{"formula": "amorphous gallium zinc oxide with an atomic Ga:Zn ratio of 2:1", "case": "O atom (bonded to 2 Ga and 1 Zn; 3.63 Å from the defect) at an O vacancy (charge 0; the missing O was bonded to 2 Ga and 1 Zn; nearest metals Ga at 1.5 Å, Ga at 1.7 Å, Zn at 2.6 Å, Zn at 3.2 Å and Ga at 3.6 Å)", "xc": "DFT (r2SCAN)", "remark": "not checked against measurements; a learned potential made the glass; with the core hole its sign may differ", "initial-state O 1s binding-energy shift (relative to its element's mean in the defect-free film) [eV]": 0.46, "initial-state O 1s binding-energy shift (relative to the same atom without the defect) [eV]": 0.21}
{"formula": "amorphous indium zinc oxide with an atomic In:Zn ratio of 1:5", "case": "O atom (bonded to 4 Zn; 3.44 Å from the defect) at interstitial H (charge -1; as a hydroxyl; nearest metals Zn at 2.4 Å, Zn at 2.5 Å, Zn at 2.7 Å, Zn at 2.8 Å and Zn at 2.8 Å)", "xc": "DFT (r2SCAN)", "remark": "not checked against measurements; a learned potential made the glass; it may ionize in a larger cell; metals trap two of the electrons, and in HSE06 such forms are almost never as stable as charge +1; without the cell's charged background, about 0.2 eV higher per unit of positive charge; with the core hole its sign may differ", "initial-state O 1s binding-energy shift (relative to its element's mean in the defect-free film) [eV]": 0.06, "initial-state O 1s binding-energy shift (relative to the same atom without the defect) [eV]": 0.02}
{"formula": "non-crystalline InGaZnO₄ formed by cooling at 270 kelvin per picosecond", "case": "O atom (bonded to 1 In, 1 Ga and 1 Zn; 3.22 Å from the defect) at an O vacancy with one H 2.1 Å away (charge -1; as H on metal; the missing O was bonded to 1 Ga and 3 Zn; the metals nearest to the vacant site are Ga at 1.7 Å, Zn at 1.8 Å, Zn at 2.0 Å, Zn at 2.6 Å and Zn at 2.7 Å)", "xc": "DFT (r2SCAN)", "remark": "not checked against measurements; a learned potential made the glass; it may ionize in a larger cell; metals trap two of the electrons, and in HSE06 such forms are almost never as stable as charge +1; includes a lasting rearrangement of the glass; without the cell's charged background, about 0.2 eV higher per unit of positive charge; with the core hole its sign may differ", "initial-state O 1s binding-energy shift (relative to its element's mean in the defect-free film) [eV]": 0.06, "initial-state O 1s binding-energy shift (relative to the same atom without the defect) [eV]": 0.12}
{"formula": "amorphous indium zinc oxide with an atomic In:Zn ratio of 5:1", "case": "O atom (bonded to 2 In and 1 Zn; to 3 In and 1 Zn without the defect; 2.44 Å from the defect) at interstitial H (charge -1; as H on metal; nearest metals In at 1.9 Å, In at 2.0 Å, Zn at 2.7 Å, In at 2.9 Å and In at 3.5 Å)", "xc": "DFT (r2SCAN)", "remark": "not checked against measurements; a learned potential made the glass; usually not the lowest form at this charge; includes a lasting rearrangement of the glass; without the cell's charged background, about 0.2 eV higher per unit of positive charge; with the core hole its sign may differ", "initial-state O 1s binding-energy shift (relative to its element's mean in the defect-free film) [eV]": -0.66, "initial-state O 1s binding-energy shift (relative to the same atom without the defect) [eV]": -0.33}
{"formula": "amorphous indium gallium oxide with an atomic In:Ga ratio of 1:5", "case": "O atom (bonded to 3 In; 3.71 Å from the defect) at interstitial H (charge -1; as H on metal; nearest metals Ga at 1.6 Å, Ga at 2.3 Å, Ga at 2.4 Å, Ga at 2.9 Å and In at 3.2 Å)", "xc": "DFT (r2SCAN)", "remark": "not checked against measurements; a learned potential made the glass; usually not the lowest form at this charge; without the cell's charged background, about 0.2 eV higher per unit of positive charge; with the core hole its sign may differ", "initial-state O 1s binding-energy shift (relative to its element's mean in the defect-free film) [eV]": -0.54, "initial-state O 1s binding-energy shift (relative to the same atom without the defect) [eV]": 0.02}
{"formula": "amorphous phase of In-Ga-Zn-O with 3:2:1 cation stoichiometry", "case": "O atom (bonded to 2 In and 1 Ga; 3.95 Å from the defect) at an O vacancy holding two H (charge +2; as one H on metal and a hydroxyl; the missing O was bonded to 2 In and 2 Ga; nearest metals Ga at 1.7 Å, In at 2.3 Å, In at 2.4 Å, Ga at 2.6 Å and In at 3.5 Å)", "xc": "DFT (r2SCAN)", "remark": "not checked against measurements; a learned potential made the glass; without the cell's charged background, about 0.2 eV higher per unit of positive charge; with the core hole its sign may differ", "initial-state O 1s binding-energy shift (relative to its element's mean in the defect-free film) [eV]": -0.57, "initial-state O 1s binding-energy shift (relative to the same atom without the defect) [eV]": 0.23}
{"formula": "amorphous In-Ga oxide (In:Ga = 3:1)", "case": "O atom (bonded to 3 In and 1 Ga; 3.71 Å from the defect) (the lower in shift of 2 such) at interstitial H (charge -1; as a hydroxyl; nearest metals Ga at 2.3 Å, In at 2.6 Å, In at 2.8 Å, Ga at 3.0 Å and In at 3.3 Å)", "xc": "DFT (r2SCAN)", "remark": "not checked against measurements; a learned potential made the glass; the structure isn't a minimum in HSE06; it may ionize in a larger cell; metals trap two of the electrons, and in HSE06 such forms are almost never as stable as charge +1; includes a lasting rearrangement of the glass; without the cell's charged background, about 0.2 eV higher per unit of positive charge; with the core hole its sign may differ", "initial-state O 1s binding-energy shift (relative to its element's mean in the defect-free film) [eV]": 0.23, "initial-state O 1s binding-energy shift (relative to the same atom without the defect) [eV]": 0.01}
{"formula": "amorphous gallium zinc oxide with an atomic Ga:Zn ratio of 1:5", "case": "O atom (bonded to 2 Ga and 2 Zn; 3.73 Å from the defect) at an O vacancy holding one H (charge +1; as H on metal; the missing O was bonded to 1 Ga and 3 Zn; nearest metals Zn at 1.9 Å, Ga at 2.0 Å, Zn at 2.0 Å, Zn at 2.4 Å and Zn at 3.1 Å)", "xc": "DFT (r2SCAN)", "remark": "not checked against measurements; a learned potential made the glass; without the cell's charged background, about 0.2 eV higher per unit of positive charge; with the core hole its sign may differ", "initial-state O 1s binding-energy shift (relative to its element's mean in the defect-free film) [eV]": 0.80, "initial-state O 1s binding-energy shift (relative to the same atom without the defect) [eV]": 0.04}
{"formula": "amorphous indium zinc oxide with an atomic In:Zn ratio of 1:3", "case": "O atom (bonded to 2 In and 2 Zn; 3.70 Å from the defect) at an O vacancy (charge 0; the missing O was bonded to 2 In and 1 Zn; nearest metals In at 2.0 Å, In at 2.1 Å, Zn at 2.6 Å, Zn at 2.8 Å and Zn at 3.4 Å)", "xc": "DFT (r2SCAN)", "remark": "not checked against measurements; a learned potential made the glass; it may ionize in a larger cell; with the core hole its sign may differ", "initial-state O 1s binding-energy shift (relative to its element's mean in the defect-free film) [eV]": 0.46, "initial-state O 1s binding-energy shift (relative to the same atom without the defect) [eV]": -0.07}
{"formula": "amorphous indium zinc oxide with an atomic In:Zn ratio of 2:1", "case": "O atom (bonded to 1 In and 3 Zn; 3.09 Å from the defect) at an O vacancy (charge 0; the missing O was bonded to 1 In and 2 Zn; nearest metals Zn at 1.7 Å, In at 1.8 Å, Zn at 2.4 Å, In at 3.5 Å and In at 3.5 Å)", "xc": "DFT (r2SCAN)", "remark": "not checked against measurements; a learned potential made the glass; includes a lasting rearrangement of the glass; with the core hole its sign may differ", "initial-state O 1s binding-energy shift (relative to its element's mean in the defect-free film) [eV]": -0.24, "initial-state O 1s binding-energy shift (relative to the same atom without the defect) [eV]": 0.10}
{"formula": "amorphous indium gallium oxide with an atomic In:Ga ratio of 1:1", "case": "O atom (bonded to 3 In and 1 Ga; 2.33 Å from the defect) at an O vacancy holding one H (charge -1; as H on metal; the missing O was bonded to 3 In and 1 Ga; nearest metals Ga at 1.7 Å, In at 2.0 Å, In at 2.4 Å, In at 2.7 Å and In at 2.9 Å)", "xc": "DFT (r2SCAN)", "remark": "not checked against measurements; a learned potential made the glass; the structure isn't a minimum in HSE06; it may ionize in a larger cell; metals trap two of the electrons, and in HSE06 such forms are almost never as stable as charge +1; without the cell's charged background, about 0.2 eV higher per unit of positive charge; with the core hole its sign may differ", "initial-state O 1s binding-energy shift (relative to its element's mean in the defect-free film) [eV]": 0.50, "initial-state O 1s binding-energy shift (relative to the same atom without the defect) [eV]": 0.01}
{"formula": "amorphous In-Ga-Zn oxide (In:Ga:Zn = 1:3:6)", "case": "O atom (bonded to 1 In, 1 Ga and 2 Zn; 2.92 Å from the defect) at an O vacancy holding one H (charge -1; as H on metal; the missing O was bonded to 1 Ga and 3 Zn; nearest metals Ga at 1.8 Å, Zn at 2.0 Å, Zn at 2.0 Å, Zn at 2.6 Å and In at 3.3 Å)", "xc": "DFT (r2SCAN)", "remark": "not checked against measurements; a learned potential made the glass; it may ionize in a larger cell; metals trap two of the electrons, and in HSE06 such forms are almost never as stable as charge +1; without the cell's charged background, about 0.2 eV higher per unit of positive charge; with the core hole its sign may differ", "initial-state O 1s binding-energy shift (relative to its element's mean in the defect-free film) [eV]": 0.46, "initial-state O 1s binding-energy shift (relative to the same atom without the defect) [eV]": 0.37}
{"formula": "amorphous In-Ga-Zn oxide (In:Ga:Zn = 3:1:1)", "case": "O atom (bonded to 2 In and 1 Ga; 3.11 Å from the defect) at an O vacancy holding two H (charge 0; as two H on metals; the missing O was bonded to 4 In; nearest metals In at 2.1 Å, In at 2.2 Å, In at 2.4 Å, In at 2.6 Å and In at 3.8 Å)", "xc": "DFT (r2SCAN)", "remark": "not checked against measurements; a learned potential made the glass; the structure isn't a minimum in HSE06; with the core hole its sign may differ", "initial-state O 1s binding-energy shift (relative to its element's mean in the defect-free film) [eV]": 0.03, "initial-state O 1s binding-energy shift (relative to the same atom without the defect) [eV]": 0.00}
{"formula": "amorphous In-Ga-Zn oxide (In:Ga:Zn = 1:3:2)", "case": "O atom (bonded to 2 Ga and 1 Zn; to 3 Ga and 1 Zn without the defect; 3.20 Å from the defect) at an O vacancy with one H 2.5 Å away (charge -1; as H on metal; the missing O was bonded to 2 In, 1 Ga and 1 Zn; the metals nearest to the vacant site are In at 1.8 Å, In at 1.9 Å, Ga at 2.3 Å, Zn at 2.5 Å and Zn at 3.7 Å)", "xc": "DFT (r2SCAN)", "remark": "not checked against measurements; a learned potential made the glass; metals trap two of the electrons, and in HSE06 such forms are almost never as stable as charge +1; without the cell's charged background, about 0.2 eV higher per unit of positive charge; with the core hole its sign may differ", "initial-state O 1s binding-energy shift (relative to its element's mean in the defect-free film) [eV]": 0.09, "initial-state O 1s binding-energy shift (relative to the same atom without the defect) [eV]": -0.03}
{"formula": "amorphous In-Ga-Zn oxide (In:Ga:Zn = 2:3:1)", "case": "O atom (of a hydroxyl; neighbours Zn at 1.96 Å (which has 4 O), Zn at 2.13 Å (5 O); H at 0.970 Å; 0.97 Å from the defect) at interstitial H (charge -1; as a hydroxyl; nearest metals Zn at 2.3 Å, Zn at 2.4 Å, Ga at 2.5 Å, Ga at 2.6 Å and Zn at 2.7 Å)", "xc": "DFT (r2SCAN)", "remark": "not checked against measurements; a learned potential made the glass; metals trap two of the electrons, and in HSE06 such forms are almost never as stable as charge +1; without the cell's charged background, about 0.2 eV higher per unit of positive charge; with the core hole its sign may differ", "initial-state O 1s binding-energy shift (relative to its element's mean in the defect-free film) [eV]": -0.15, "initial-state O 1s binding-energy shift (relative to the same atom without the defect) [eV]": 0.27}
{"formula": "amorphous phase of In-Ga-Zn-O with 2:1:2 cation stoichiometry", "case": "O atom (bonded to 2 In, 1 Ga and 1 Zn; 2.86 Å from the defect) at an O vacancy holding one H (charge +1; as H on metal; the missing O was bonded to 2 Ga and 1 Zn; nearest metals Ga at 1.7 Å, Zn at 2.1 Å, Ga at 2.8 Å, Zn at 2.9 Å and In at 3.4 Å)", "xc": "DFT (r2SCAN)", "remark": "not checked against measurements; a learned potential made the glass; includes a lasting rearrangement of the glass; without the cell's charged background, about 0.2 eV higher per unit of positive charge; with the core hole its sign may differ", "initial-state O 1s binding-energy shift (relative to its element's mean in the defect-free film) [eV]": -0.25, "initial-state O 1s binding-energy shift (relative to the same atom without the defect) [eV]": 0.17}